Calculated properties

O vacancy near the interface of SiO2 on Si(001) under 1.5% biaxial tension, 2-coordinated site (all Si) in amorphous SiO2, 2.7 Å away from interface 1 by HISS (remark: one site in one model; shallow levels aren't counted) -> stable charge across the gap of Si 0.00 e
Si dangling bond (backed by two Si and one O) with added OH near the interface of HfO2/SiO2 on Si(001), 0.6 Å beneath the top (001) surface of Si in contact with SiO2, interface 1 by r2SCAN (remark: one site in one model; shallow levels aren't counted; a lower structure may be missing) -> stable charge across the gap of Si 0.00 e
a regular Si-Si bond near the interface of Si4O5N2 on Si(001), 1.0 Å into the Si from interface 1, at a site bonded to 1 O + 3 Si by HSE06 (remark: one site in one model; shallow levels aren't counted) -> stable charge across the gap of Si 0.00 e